Calculated properties

HSE06 predicts that silver on the zinc site adjacent to nitrogen on the oxygen site (Ag(Zn)–N(O)) in zincite (ZnO) (defect charge +2, total spin 1, approximate point group Cs) has a net spin on all the Ag atoms of 0.14 electrons, a net spin on all the N atoms of 1.13 electrons, a net spin on all the O atoms of 0.62 electrons and a net spin on all the Zn atoms of 0.11 electrons.